Task: estimate the LAK on r2SCAN geometries result for an O atom (bonded to 2 In and 2 Ga; to 3 In and 1 Ga without the defect; 2.98 Å from the defect) at an O vacancy with one H 2.9 Å away (charge -1; as H on metal; the missing O was bonded to 2 In and 2 Ga; the metals nearest to the vacant site are Zn at 0.9 Å, In at 2.2 Å, In at 2.4 Å, Ga at 2.6 Å and Zn at 3.4 Å) in amorphous In-Ga-Zn oxide (In:Ga:Zn = 2:3:1) (remark: such values missed their lab check; a learned potential made the glass; metals trap two of the electrons, and in HSE06 such forms are almost never as stable as charge +1).
Answer: C_Q(¹⁷O) 2.56 MHz

Q: What does LAK on r2SCAN geometries give for an O atom (bonded to 3 In and 1 Ga; 2.98 Å from the defect) at interstitial H (charge -1; as a hydroxyl; nearest metals In at 2.5 Å, In at 2.5 Å, Zn at 2.5 Å, In at 2.8 Å and In at 3.0 Å) in amorphous In-Ga-Zn-O (In:Ga:Zn = 4:1:1) (remark: such values missed their lab check; a learned potential made the glass; metals trap two of the electrons, and in HSE06 such forms are almost never as stable as charge +1; includes a lasting rearrangement of the glass)?
A: The C_Q(¹⁷O) is -2.15 MHz.

Q: What does r2SCAN give for an O atom (bonded to 1 In, 1 Ga and 1 Zn at 1.81 to 2.03 Å) in a-InGaZnO4 obtained at a quenching rate of 3 K ps⁻¹ (defect-free, quenched sample 6) (remark: such values missed their lab check; a learned potential made the glass)?
A: The C_Q(¹⁷O) is 4.89 MHz and the quadrupole asymmetry parameter η is 0.61.

Task: estimate the HSE06 on r2SCAN geometries result for an O atom (bonded to 3 Ga; 1.84 Å from the defect) at an O vacancy holding two H (charge +2; as one H on metal and a hydroxyl; the missing O was bonded to 3 Ga; nearest metals Ga at 1.9 Å, Ga at 2.3 Å, Ga at 2.5 Å, Ga at 2.7 Å and Ga at 2.9 Å) in Ga2O3 with an amorphous structure (remark: such values missed their lab check; a learned potential made the glass).
Answer: C_Q(¹⁷O) 4.44 MHz

Q: What does HSE06 on r2SCAN geometries give for an O atom (bonded to 3 In and 1 Ga at 1.85 to 2.44 Å) in amorphous In-Ga-Zn-O (In:Ga:Zn = 2:1:2) (defect-free, quenched sample 7) (remark: such values missed their lab check; a learned potential made the glass)?
A: The C_Q(¹⁷O) is 3.91 MHz.

Task: estimate the HSE06 on r2SCAN geometries result for an O atom (bonded to 2 Ga and 1 Zn; 3.70 Å from the defect) at interstitial H (charge +1; as a hydroxyl; nearest metals Ga at 2.4 Å, Ga at 2.4 Å, Zn at 2.6 Å, Zn at 2.7 Å and In at 2.8 Å) in amorphous In-Ga-Zn-O (In:Ga:Zn = 1:2:1) (remark: such values missed their lab check; a learned potential made the glass).
Answer: C_Q(¹⁷O) 5.73 MHz

Task: estimate the r2SCAN result for an O atom (bonded to 2 In and 2 Zn; 3.65 Å from the defect) at an O vacancy holding two H (charge +2; as one H on metal and a hydroxyl; the missing O was bonded to 2 In and 2 Zn; nearest metals In at 1.9 Å, Zn at 2.1 Å, Zn at 2.2 Å, In at 2.6 Å and Zn at 3.7 Å) in amorphous In-Ga-Zn-O (In:Ga:Zn = 5:1:3) (remark: such values missed their lab check; a learned potential made the glass).
Answer: C_Q(¹⁷O) 2.42 MHz and quadrupole asymmetry parameter η 0.54

Task: estimate the HSE06 on r2SCAN geometries result for an O atom (of a hydroxyl; neighbours Ga at 1.85 Å (which has 4 O), In at 2.12 Å (6 O); H at 1.019 Å; 1.02 Å from the defect) at interstitial H (charge +1; as a hydroxyl; nearest metals Ga at 2.4 Å, Ga at 2.5 Å, In at 2.5 Å, Ga at 2.7 Å and Ga at 3.3 Å) in non-crystalline In-Ga oxide of metal composition In:Ga = 1:5 (remark: such values missed their lab check; a learned potential made the glass).
Answer: C_Q(¹⁷O) 6.50 MHz and quadrupole asymmetry parameter η 0.29

Q: What does HSE06 on r2SCAN geometries give for an O atom (bonded to 4 In; 3.01 Å from the defect) at interstitial H (charge -1; as a hydroxyl; nearest metals In at 2.5 Å, In at 2.7 Å, In at 2.8 Å, Ga at 2.8 Å and Ga at 2.9 Å) in amorphous In-Ga-Zn-O (In:Ga:Zn = 10:1:1) (remark: such values missed their lab check; a learned potential made the glass; it may ionize in a larger cell; metals trap two of the electrons, and in HSE06 such forms are almost never as stable as charge +1)?
A: The C_Q(¹⁷O) is -3.22 MHz.

Task: estimate the r2SCAN result for an O atom (bonded to 2 Ga and 1 Zn; 2.77 Å from the defect) (the higher in coupling of 2 such) at an O vacancy holding two H (charge 0; as two H on metals; the missing O was bonded to 1 Ga and 3 Zn; nearest metals Zn at 1.6 Å, Ga at 2.0 Å, Zn at 2.2 Å, Zn at 2.3 Å and Ga at 3.3 Å) in non-crystalline Ga-Zn oxide of metal composition Ga:Zn = 1:5 (remark: such values missed their lab check; a learned potential made the glass).
Answer: C_Q(¹⁷O) 5.22 MHz and quadrupole asymmetry parameter η 0.52

Task: estimate the LAK on r2SCAN geometries result for an O atom (bonded to 3 Ga; 3.31 Å from the defect) at interstitial H (charge +1; as a hydroxyl; nearest metals Ga at 2.3 Å, Ga at 2.3 Å, Ga at 2.5 Å, Ga at 3.3 Å and Ga at 3.3 Å) in amorphous Ga-Zn oxide (Ga:Zn = 5:1) (remark: such values missed their lab check; a learned potential made the glass).
Answer: C_Q(¹⁷O) 4.33 MHz

Task: estimate the HSE06 on r2SCAN geometries result for an O atom (bonded to 1 In and 2 Zn at 1.91 to 2.04 Å) in non-crystalline In-Zn oxide of metal composition In:Zn = 2:1 (defect-free, quenched sample 5) (remark: such values missed their lab check; a learned potential made the glass).
Answer: C_Q(¹⁷O) 6.12 MHz

Task: estimate the LAK on r2SCAN geometries result for an O atom (bonded to 2 In and 2 Zn; 3.75 Å from the defect) at an O vacancy with one H 2.5 Å away (charge -1; as H on metal; the missing O was bonded to 2 In and 2 Zn; the metals nearest to the vacant site are In at 1.6 Å, In at 1.9 Å, In at 2.5 Å, Zn at 2.5 Å and Zn at 2.8 Å) in amorphous In-Ga-Zn-O (In:Ga:Zn = 5:1:6) (remark: such values missed their lab check; a learned potential made the glass; it may ionize in a larger cell; metals trap two of the electrons, and in HSE06 such forms are almost never as stable as charge +1; includes a lasting rearrangement of the glass).
Answer: C_Q(¹⁷O) 2.80 MHz

Q: What does r2SCAN give for an O atom (bonded to 1 In and 2 Ga at 1.83 to 2.14 Å) (the lower in coupling of 2 such) in non-crystalline In-Ga oxide of metal composition In:Ga = 1:2 (defect-free, quenched sample 8) (remark: such values missed their lab check; a learned potential made the glass)?
A: The C_Q(¹⁷O) is 5.59 MHz and the quadrupole asymmetry parameter η is 0.40.

Task: estimate the LAK on r2SCAN geometries result for an O atom (bonded to 4 Zn; 3.05 Å from the defect) at interstitial H (charge +1; as a hydroxyl; nearest metals Zn at 2.3 Å, Zn at 2.5 Å, In at 2.6 Å, In at 2.9 Å and Zn at 2.9 Å) in amorphous In-Zn oxide (In:Zn = 1:3) (remark: such values missed their lab check; a learned potential made the glass; includes a lasting rearrangement of the glass).
Answer: C_Q(¹⁷O) 1.50 MHz

Q: What does HSE06 on r2SCAN geometries give for an O atom (bonded to 1 Ga and 3 Zn; 3.46 Å from the defect) at an O vacancy with one H 4.2 Å away (charge -1; as H on metal; the missing O was bonded to 4 Zn; the metals nearest to the vacant site are Zn at 1.5 Å, Zn at 1.7 Å, In at 2.1 Å, Zn at 2.7 Å and Zn at 3.3 Å) in amorphous In-Ga-Zn oxide (In:Ga:Zn = 1:1:4) (remark: such values missed their lab check; a learned potential made the glass; it may ionize in a larger cell; metals trap two of the electrons, and in HSE06 such forms are almost never as stable as charge +1)?
A: The C_Q(¹⁷O) is 2.22 MHz.